Simulation summary

formula & symmetry & functional & formation energy [eV atom⁻¹] \\
\hline
O$_5$Sc$_2$Tc & C2/m, monoclinic & DFT-r2SCAN & -3.03 \\
Li$_2$O$_6$OsRu & R3, rhombohedral & DFT-r2SCAN & -1.51 \\